DFT results

Compound & Symmetry & Method & Offset of the lowest direct bandgap above the fundamental bandgap (HSE06 hybrid functional with spin–orbit interaction) [eV] & HSE06 band gap reduction due to spin-orbit coupling [eV] \\
\hline
trigonal Be$_{4}$TeSe$_{3}$ & No. 156 & HSE06 with spin-orbit coupling & 0.58 & 0.33 \\